crystal  space group  system  method  remark  E_vac − E_VBM [eV]  expt.
ordered Cd0.5Mg0.5Te  No. 156  (11-20) slab, film thickness 9.1 Å  DFT (PBEsol)  -  5.7  -
BP  -  2D sheet  PBE+D3  -  5.1  -
BiSbSeTe2  -  point defect Te_Se^{×} in a sheet, supercell size: 35 atoms  HSE06 hybrid DFT  doubtful  5.6  -
Bi3SbTe6  -  point defect V_Te^{×} (site 5 of 6) in a sheet, supercell size: 20 atoms  PBE+D3  doubtful  4.7  -
GeSiN2O  No. 9  (010) slab, film thickness 11.3 Å  DFT (PBEsol)  -  6.6  -
Ta2O5  Cmmm  (100) surface, 7.7 Å film  DFT (PBE)  -  6.5  -
Sr3GaN3  P63/m  (0001) surface, 13.4 Å film  DFT (PBEsol)  -  3.5  -
ordered Bi2S1.5Te1.5  No. 12  2D sheet, 1 monolayer  PBE+D3(BJ)  -  5.7  -
ordered LiGa0.5Al0.5O2  No. 12  (010) slab, film thickness 5.7 Å  HSE06@PBE  -  7.4  -
ordered Hf0.5Zr0.5S2  No. 10  2D sheet, 2 layers thick  DFT (PBEsol)  -  6.3  -
indium oxide In2O3  -  (0001) thin film, ≈10 Å thick, In → Sc substitution at the outermost In sites  DFT (PBEsol)  -  6.8  -
tetragonal ZrO2  -  (100) slab, film thickness 7.2 Å  DFT (PBEsol)  -  5.9  -
ordered Sn0.5Ge0.25Si0.25  No. 160  (11-20) slab, H-terminated 6.4 Å slab  HSE06 hybrid DFT  -  5.0  -
wurtzite AlN  No. 186  (10-10) slab, film thickness 5.4 Å  HSE06@PBE  -  6.6  AlN (P63mc): ionisation energy 9.5 eV (air-exposed epitaxial film, unchanged after sputter and anneal, synchrotron ARUPS)
BiSbTe3  No. 160  2D sheet, 1 monolayer  r2SCAN+D3(BJ)  doubtful  5.2  -
ordered Sc0.5In0.5N  No. 166  (11-20) slab, film thickness 14.8 Å  DFT-LDA  -  4.3  -